Compound	Space group	Case	Method	Reflectance at 589 nm [%]	Refractive index at 589 nm	Extinction coefficient at 589 nm	Refractive index at 193 nm	Extinction coefficient at 193 nm
Hf4SiC3	P63/mmc	-	r2SCAN	49.30	3.099	2.766	1.961	1.810
AuBiCa	No. 186	(0001)-plane biaxial strain: +1.5%	PBEsol	54.46	4.554	3.026	0.999	2.020
Ga2Mo3	No. 127	using the Mo3Al2 cell parameters	PBEsol	49.11	3.993	2.541	1.531	1.669
CuGa2AsSe2	I-4m2	-	PBEsol	32.84	3.452	0.860	1.632	2.537